{"compound": "Bi2Sn2Se5", "space_group": "P-3m1", "method": "r²SCAN+rVV10", "net magnetization [Bohr magnetons per atom]": 0.00}